formula	space group	theory	energy relative to the composition-weighted average of GaAl3O6 and GaSc3O6 in their R3 forms [meV/atom]
Al2ScGaO6	R3	DFT-PBEsol	22.20